DFT results

Crystal; Symmetry; Case; Theory; Remark; Result
MgV₄O₈; Pm; -; DFT-HSE06; -; maximum site-projected spin moment 1.559 μB
Mg₂Y₃CrS₈; R-3m; -; WC; -; maximum site-projected spin moment 3.091 μB
Na₄CoO₄; P-1; substitutional N on the O site (site 4 of 4), 1 out of 16; DFT-PBEsol; not the ground state; maximum site-projected spin moment 2.913 μB
Sr₂FeO₃; Immm; (010)-oriented surface, 7.6 Å slab; MVS; -; maximum site-projected spin moment 3.649 μB
ZrMoO4; I41/amd; (110) surface, 3.5 Å film; PBEsol+SOC; -; "maximum site-projected spin moment 1.234 μB; maximum absolute local orbital moment 0.045 μB"
Mn₂HfWO₈; Cmmm; (010)-oriented surface, 10.5 Å slab; DFT-PBEsol; not the ground state; maximum site-projected spin moment 3.324 μB
Pb₂As₃O₆Br; P2₁/m; substitutional Sn on the As site (site 1 of 3), 1 out of 12; r2SCAN+rVV10; doubtful: differences from other cells or methods may come from unequal k-meshes, smearings or other settings; maximum site-projected spin moment 0.130 μB
Cr2GaC; R-3m; (11-20) surface, 4.3 Å film; DFT-PBEsol; doubtful: differences from other cells or methods may come from unequal k-meshes, smearings or other settings; maximum site-projected spin moment 1.071 μB
In2VO5; Cmcm; (001) surface, 10.3 Å film; r2SCAN+D3(BJ)-ATM; -; maximum site-projected spin moment 0.783 μB
Mn₂HfZr₂S₈; C2/m; -; GAM; -; "maximum site-projected spin moment 4.465 μB; E_mix (ref. Mn₂Zr₃S₈ and Mn₂Hf₃S₈, both C2/m) -2.363 meV atom⁻¹"
Rb2LiTiCl6; P-3m1; (10-10) surface, 6.0 Å film; DFT-r2SCAN; -; maximum site-projected spin moment 0.857 μB
DyBiV₂O₈; I-4m2; -; TASK; -; maximum site-projected spin moment 4.834 μB